Crystal & Symmetry & System & Theory & Remark & Result \\
\hline
orthorhombic Al1 As1 Ga2 In1 Sb3 & Amm2 & - & HSE06 & - & harmonic mean of the directional hole effective masses 0.101 m_0; mixing energy relative to InGa2AlSb4 and InGa2AlAs4 in the Amm2 structure 11.41 meV per atom \\
AgCu5 & P4/mmm & at 5 GPa & r²SCAN+D3(BJ) & - & atomic volume 11.9 Å^3/atom \\
Pb2SnS2Se & I4/mmm & - & PET-MAD-S 1.6 (machine-learned potential) & - & formation energy per atom -0.61 eV/atom \\
Ba4AsSe2Cl & P2/m & - & HSE06 & - & atomic volume 36.5 Å^3/atom \\
rhombohedral Ga1 In1 P1 Sb1 & R3m & - & PBEsol & - & softest optical mode frequency at q = 0 (negative if unstable) 29.82 1/cm \\
hexagonal Ge1 Hf1 Ni2 & P6_3/mmc & - & LDA & - & formation energy per atom -0.70 eV/atom \\
trigonal Bi1 Br6 Cs1 Zn1 & P312 & - & LDA & - & Hill-averaged shear modulus G_H 4.96 GPa; polycrystalline Young's modulus (Hill) 13.57 GPa; elastic modulus C11 28.15 GPa; elastic modulus C12 16.67 GPa; elastic modulus C13 14.15 GPa \\
211 MAX phase Ta2AlC & - & - & r2SCAN & - & atomic volume 14.3 Å^3/atom \\
triclinic N1 O1 Se2 & P-1 & - & rVV10 & doubtful: two programs disagree under rVV10 & atomic volume 19.4 Å^3/atom \\
rhombohedral Au2 Mo3 Ti3 & R32 & - & HSE06 & - & electronic DOS in a window of about ±0.2 eV centered on the Fermi energy 0.741 states/eV per atom \\
LiAgGa2Se4 & I-4 & - & r2SCAN & - & harmonic mean of the directional hole effective masses 0.481 m_0 \\
tetragonal zirconium germanate (ZrGeO4) & I4_1/a & - & AM05 & doubtful: it includes the strain energy of another functional's geometry & formation energy per atom -2.54 eV/atom \\